Task: estimate the DFT (r2SCAN) result for HfPt5Si (P4/mmm).
Answer: imaginary part of the interband dielectric function at 0.5 eV 8.0, imaginary part of the interband dielectric function at 0.75 eV 12, imaginary part of the interband dielectric function at 1 eV 15, imaginary part of the interband dielectric function at 1.25 eV 17, imaginary part of the interband dielectric function at 1.5 eV 21 and imaginary part of the interband dielectric function at 2 eV 36

Task: estimate the DFT (r2SCAN) result for Sc₂Rh₅Si (scandium rhodium silicide) (Pbam, #55).
Answer: imaginary part of the interband dielectric function at 3 eV 18 and imaginary part of the interband dielectric function at 5 eV 12